We ran transition-state theory on rev-vdW-DF2//r2SCAN+rVV10 on C6H6 adsorbed on clean (111) facet of Cu (surface cell area 0.88 nm²) (remark: this method missed its lab check on desorption) and found that its Arrhenius activation energy E_a,des for desorption of the intact molecule, T = 250 °C is 0.44 eV, its log10 of the molecular desorption rate constant in s⁻¹ at 150 °C is 9.6, its log10 of the molecular desorption rate constant in s⁻¹ at 250 °C is 10.6, its log10 of the molecular desorption rate constant in s⁻¹ at 350 °C is 11.3 and its log10 of the molecular desorption rate constant in s⁻¹ at 450 °C is 11.7.
When a Zn atom (bonded to 5 O at 2.05 to 2.11 Å) in amorphous InGaZnO4 (cooled at 270 K/ps) (defect-free, quenched sample 7) is calculated with LAK on r2SCAN geometries (remark: such values missed their lab check; a learned potential made the glass), the ⁶⁷Zn NQCC (C_Q) is 15.1 MHz.
We ran DFT (LDA) on a rutile cell of 8 TiO2 formula units in which hafnium replaces 1 of the titanium atoms (single-domain Cm film, coherent (110) epitaxy on IrO2, ideal rutile axes chosen so that a ≤ b, fixed-strain response at 0 K) (remark: the same calculation in r2SCAN+rVV10 missed its lab check; functionals give different space groups; for one orientation of the dopants; the cell is polar, so this may be a frozen ferroelectric's response; undoped rutile TiO2 comes out much too soft) and found that its cross-plane relative permittivity ε_r from the D–E chord between ±1 MV/cm is 192, its electric-field-induced polarisation normal to the film plane at 1 MV/cm is 16.89 μC/cm² and its energy stored per unit volume at a through-thickness field of 1 MV/cm is 8.20 J/cm³.
We ran r2SCAN molecular dynamics on the recoil ejection of GeCl from the surface of Si0.5Ge0.5(100)-(2×1):Cl surface with one Cl bonded to each dimer atom (kick along the outward normal to the group GeCl as a whole, which has 1 Ge-Ge and 2 Ge-Si bonds to the surface and whose Ge lies 2.07 Å below the highest atom, 1.22 nm² cell at 0 K, one trajectory after a recoil of 7.664 eV) and found that its sphere-integrated magnetic moment on the GeCl fragment after 156.27 fs is 0.20 μ_B and its sphere-integrated magnetic moment on the GeCl fragment after 192.04 fs is 0.26 μ_B.
When the complex formed by a substitutional Mg impurity at the Zn site and a substitutional In impurity at the Zn site in B4 ZnO (charge state +1) is calculated with DFT-r2SCAN (remark: such values missed their lab check, which had only other elements), the initial-state contribution to the Zn 2p XPS binding-energy shift from the pristine crystal, averaged over 4 atoms 2.9 Å from the defect centre is 0.51 eV, the initial-state chemical shift of the zinc 2p binding energy for one atom 3.6 Å from the centre of the defect, referenced to the perfect lattice is 0.33 eV, the initial-state chemical shift of the zinc 2p binding energy for one atom 3.9 Å from the centre of the defect, referenced to the perfect lattice is 0.42 eV, the initial-state contribution to the Zn 2p XPS binding-energy shift from the pristine crystal, averaged over 2 atoms 4.3 Å from the defect centre is 0.28 eV and the initial-state contribution to the Zn 2p XPS binding-energy shift from the pristine crystal, averaged over 2 atoms 4.6 Å from the defect centre is 0.27 eV.
When the gas-phase ion-pair dissociation e⁻ + AsI3 → AsI2⁺ + I⁻ + e⁻ is calculated with ωB97M-V//ωB97X-D3(BJ) (remark: not checked against measurements), the thermochemical threshold at 0 K is 6.95 eV.
When Cl atom elimination from MnOCl2 upon gas-phase electron capture to leave the MnOCl⁻ anion is calculated with B2GP-PLYP-D3(BJ)//ωB97X-D3(BJ) (remark: not checked against measurements; the double hybrid and the other functionals disagree; spin-contaminated), the thermochemical threshold at 0 K is -0.53 eV.
We ran RPBE//rev-vdW-DF2 on the decomposition of surface-bound NHNH to 2 surface-bound NH fragments on the Rh(211) facet (remark: not checked against measurements) and found that its ΔE_rxn (species adsorbed separately) is -1.23 eV.
When an O atom (bonded to 1 In, 1 Ga and 2 Zn; 2.60 Å from the defect) at an O vacancy holding two H (charge +2; as one H on metal and a hydroxyl; the missing O was bonded to 1 Ga and 3 Zn; nearest metals Ga at 1.7 Å, Zn at 2.1 Å, Zn at 2.2 Å, Zn at 2.7 Å and Ga at 3.0 Å) in In-Ga-Zn oxide (amorphous, 1:3:2 metal atomic ratio) is calculated with HSE06 on r2SCAN geometries (remark: such values missed their lab check; a learned potential made the glass; includes a lasting rearrangement of the glass), the nuclear quadrupole coupling constant C_Q of ¹⁷O is -3.84 MHz.
We ran HSE06 ΔSCF on r2SCAN geometries on a Ga atom (neighbours O at 1.78, 1.80 and 1.85 Å; H at 1.78 Å; nearest metal Zn at 3.04 Å; 1.78 Å from the defect) at an O vacancy holding one H (charge -1; as H on metal; the missing O was bonded to 1 Ga and 3 Zn; nearest metals Ga at 1.8 Å, Zn at 1.9 Å, Zn at 2.2 Å, Zn at 2.6 Å and Zn at 3.3 Å) in In-Ga-Zn oxide (amorphous, 1:3:6 metal atomic ratio) (remark: not checked against measurements; a learned potential made the glass; metals trap two of the electrons, and in HSE06 such forms are almost never as stable as charge +1; without the cell's charged background, about 0.2 eV higher per unit of positive charge) and found that its ΔBE(Ga 2p) relative to the Ga mean in the defect-free film is 0.53 eV.
We ran scalar-relativistic MP2 on an isolated pair of neutral Mg and Sr atoms (lowest electronic state found, relative to the separate atoms) (remark: not checked against measurements; less sure, as one determinant describes the pair poorly) and found that its interatomic potential energy U(r) at r = 1.2 Å is 51.05 eV, its interatomic potential energy U(r) at r = 1.3 Å is 36.52 eV, its interatomic potential energy U(r) at r = 1.4 Å is 26.43 eV, its interatomic potential energy U(r) at r = 1.5 Å is 19.50 eV, its interatomic potential energy U(r) at r = 1.6 Å is 14.76 eV and its interatomic potential energy U(r) at r = 1.8 Å is 9.177 eV.
We ran PBEsol ΔSCF on r2SCAN+rVV10 geometries on an O atom (bonded to C and Si, and to Mo of the surface) of intact adsorbed SiMe3(OEt) on uncovered (110) face of molybdenum (at a coverage of 0.89/nm²) (remark: not checked against measurements) and found that its core-level O 1s binding-energy shift (relative to O bonded to C and Si in gaseous SiMe3(OEt), after adding the adsorbate-free surface's work function) is 0.17 eV.
When the reaction Si-N + HBr → Si-Br + H-N of one molecule with one Si-N bond in a-Si2N2O (at one Si–N bond (1.73 Å) chosen for its low-lying transition state, where the attacked Si has 1 O and 3 N neighbors and the leaving N has 3 Si, at 93° and 156° to the bond) is calculated with transition-state theory on r2SCAN+rVV10 (remark: not checked against measurements; a learned potential made the glass; may be several orders of magnitude too high; the highest of 2 saddles; rough, as the saddle's unstable mode wasn't resolved; the attacked bond doesn't fully break; a higher saddle may lie on the way; no tunnelling or back reaction), the intrinsic rate constant at 25 °C with the molecule in place at the bond (log10 of the value in s⁻¹) is 3.2 and the log10 of the reaction rate per bond in s⁻¹ at 25 °C, in equilibrium with the gas at 1 bar is -15.8.
When the cleavage of surface-bound AlH into adsorbed Al and H atoms on the Al-terminated (110) facet of Al3Ti is calculated with optB88-vdW//rev-vdW-DF2 (remark: the same calculation in rev-vdW-DF2 missed its lab check), the barrier height from the adsorbed reactant to the transition state is 0.64 eV.
When the reaction [C5H4N]* + Ru(EtCp)(dmpd) → dmpd* + [C5H4N]Ru(EtCp)* (Ru(EtCp)(dmpd) = (2,4-dimethylpentadienyl)(ethylcyclopentadienyl)ruthenium) at a full inhibitor layer of pyridine (bound by pyridine → C5H4N* + ½ H2; 4.5 per nm²) on clean TiN(100) surface (lateral cell area 1.78 nm², under 10 Pa of gas) is calculated with transition-state theory on rev-vdW-DF2//r2SCAN+rVV10 (remark: not checked against measurements; from a constrained structure, not a true saddle; with estimated vibrations), the Arrhenius activation energy for reaction from the adsorbed state (250 °C) is 7.46 eV, the log10(k/s⁻¹) from the adsorbed state at 250 °C is -58.3 and the log10 of the reactive uptake coefficient at 250 °C is -73.0.
We ran CCSD(T)//ωB97X-D3(BJ) on the reaction Si(O)H(OH)(g) → SiH(OH)(g) + O(g) (remark: not checked against measurements) and found that its ΔE_diss(0 K) is 6.27 eV.
When a substitutional Ag impurity at the Hf site in monoclinic HfO2 [P21/c] is calculated with DFT-r2SCAN (remark: the spin is unsure), the m_loc(Ag), q = -2, PAW-sphere projection is 0.47 μ_B.
When the (20-21) twin boundary in WC-type WC is calculated with DFT-r2SCAN (remark: not checked against measurements), the grain boundary energy per unit area is 2.757 J/m2 and the interfacial excess volume per unit area is -0.01 Å.
When OH adlayer on the W(110) surface (supercell area of 1.14 nm²) is calculated with RPBE//rev-vdW-DF2, the average formation energy per adsorbate at a coverage of 12.3 nm⁻², relative to gas-phase H2O and H2 is -0.71 eV, the average formation energy per adsorbate at a coverage of 14.1 nm⁻², relative to gas-phase H2O and H2 is -0.66 eV and the average formation energy per adsorbate at a coverage of 14.9 nm⁻², relative to gas-phase H2O and H2 is -0.55 eV.
When the complex formed by a vacancy on the O sublattice and a substitutional F impurity at the O site in hafnon (HfSiO4) (minimum-energy configuration at every charge state) is calculated with DFT-HSE06 (remark: not checked against measurements), the relaxation volume ΔV_rel of the +3 charge state, Fermi energy at the valence band edge is 5.3 Å3, the relaxation volume in charge state +3 with the Fermi level at the conduction band minimum is 17.1 Å3, the ∂E^f/∂ε_biax, (001) plane, tensile ε > 0, q = +3, E_F = VBM is -100 meV/%, the strain derivative of the defect formation energy for uniaxial stress along [100] (tensile strain positive), charge state +3, E_F at the VBM, minimum over defect orientations is -88 meV/% and the formation energy change per unit tensile strain under [100] uniaxial stress, highest value over orientations, q = +3, E_F at the valence band maximum is -8 meV/%.
We ran ωB97X-D3(BJ) on the gas-phase oxidative addition Ru(chd)(CO)2 + CH4 → RuH(CH3)(chd)(CO)2 (chd: 1,3-cyclohexadiene) (remark: a species has a lower, rearranged form) and found that its Ru Hirshfeld charge (product) is 0.31 e.
We ran r2SCAN+rVV10//rev-vdW-DF2 on *CH3CH2CH3 → *CH3CH2CH2 + *H on t-WSi2(112) (tetragonal phase, Si-terminated) (remark: not checked against measurements) and found that its ΔE_rxn (species adsorbed separately) is -1.05 eV.
We ran LAK on r2SCAN geometries on a hydroxyl's O at interstitial H (charge +1) in amorphous In2O3 (remark: such values missed their lab check; a learned potential made the glass; some sites aren't minima in HSE06; some sites include a lasting rearrangement of the glass) and found that its mean absolute nuclear quadrupole coupling constant C_Q of oxygen-17 across 16 sites is 5.56 MHz, its smallest absolute ¹⁷O NQCC (C_Q) of 16 oxygen sites is 3.15 MHz, its greatest magnitude of C_Q = e²qQ/h for ¹⁷O among 16 sites is 6.78 MHz, its ¹⁷O C_Q magnitude std. dev. (1σ, 16 sites) is 0.94 MHz, its size of the quadrupole coupling C_Q of ¹⁷O (mean over the 4 sites where it's bonded to 2 In) is 5.51 MHz and its size of the quadrupole coupling C_Q of ¹⁷O (mean over the 11 sites where it's bonded to 3 In) is 5.61 MHz.
When the gas-phase dissociation c-C4F6 → C4F5 (SMILES F[C]1C(F)=C(F)C1(F)F) + F (parent molecule: hexafluorocyclobutene) is calculated with CCSD(T)//ωB97X-D3(BJ) (remark: not checked against measurements), the ΔE_diss(0 K) is 4.98 eV.
When the band of the O-H stretch of hydrogen-bonded OH bonded to Si (the 3rd highest in wavenumber of 3 such; one mode per cell) at the reacting site after the step O-H* + Si(nPr)(OMe)3 → O-Si(nPr)(OMe)2* + MeOH on hydroxylated α-cristobalite SiO2(101) (single silanols, 4.9 OH/nm²) (1.6 nm² surface cell) is calculated with r2SCAN+rVV10 (remark: such values missed their lab check in r2SCAN+rVV10; the product may have lower forms; rough for a hydrogen-bonded group), the anharmonic frequency (Morse estimate) is 3061 cm⁻¹.
When the reaction PH3(g) + H* → PH2* + H2(g) (exchange with a surface group; the two bonds swap partners) at a surface Si atom on strained Si(001)-2x1:H (+1.5% in-plane, negative for compression) (2.44 nm² supercell) is calculated with ωB97M-V//r2SCAN+rVV10 (remark: not checked against measurements), the E_a from the adsorbed state is 2.62 eV, the apparent activation energy (TS relative to the separated reactants) is 2.31 eV, the E_a,rev (from adsorbed products) is 2.56 eV and the overall activation energy, largest rise from any state to a later one, with desorption included is 2.62 eV.
When the gas-phase dissociative electron attachment e⁻ + 4-NCC6H4NH2 → C6H6N (SMILES Nc1cc[c]cc1) + CN⁻ (parent molecule: 4-aminobenzonitrile) is calculated with ωB97M-V//ωB97X-D3(BJ) (remark: not checked against measurements), the thermochemical threshold at 0 K is 2.01 eV.
When Sc-substituted wurtzite GaN (25% cation-site substitution) ((0001)-oriented film at -1% biaxial strain, single Ga36Sc12N48 special quasirandom structure) is calculated with DFT-r2SCAN (remark: not checked against measurements), the piezoelectrically stiffened longitudinal sound velocity along the c axis is 7.51 km/s.
When a Ga atom (bonded to 5 O at 1.87 to 2.04 Å) in amorphous Ga2O3 (non-defective cell, melt-quench realization 4) is calculated with HSE06 on r2SCAN geometries (remark: such values missed their lab check; a learned potential made the glass), the ⁷¹Ga quadrupolar coupling constant C_Q is 8.6 MHz.
When O substituting for N at the 180° domain wall on (21-30) in wurtzite AlN (defect of charge +1, one per 81 Å² of domain wall, -2% biaxial strain at right angles to the polar axis, IDB* advancing by moving its pre-existing kinks (one every 2½ cells)) is calculated with r2SCAN+rVV10, the shortest bond distance around O at the energetically preferred domain-wall site is 1.88 Å, the Bader partial charge of the oxygen atom at its most favorable site at the domain wall is -1.79 e, the minimum O bond length in the lower-energy domain is 1.92 Å and the AIM charge of O (Bader partitioning) in the domain of lowest energy is -1.80 e.
When a Zn atom (bonded to 4 O; 2.25 Å from the defect) at an O vacancy (charge +2; the missing O was bonded to 1 In and 3 Zn; nearest metals In at 2.1 Å, Zn at 2.3 Å, Zn at 2.7 Å, Zn at 3.1 Å and Zn at 3.2 Å) in amorphous In-Zn oxide (In:Zn = 1:3) is calculated with DFT-r2SCAN (remark: such values missed their lab check; a learned potential made the glass), the ⁶⁷Zn NQCC (C_Q) is 41.7 MHz and the asymmetry η_Q of the quadrupole coupling tensor is 0.11.
We ran HSE06 on r2SCAN geometries on an In atom (bonded to 5 O; 2.45 Å from the defect) at interstitial H (charge -1; as a hydroxyl; nearest metals In at 2.4 Å, In at 2.5 Å, In at 2.6 Å, Ga at 2.9 Å and In at 2.9 Å) in amorphous oxide of In and Ga in the atomic ratio 3:1 (remark: such values missed their lab check, which had only other elements; a learned potential made the glass; it may ionize in a larger cell; metals trap two of the electrons, and in HSE06 such forms are almost never as stable as charge +1) and found that its ¹¹⁵In NQCC (C_Q) is -233 MHz.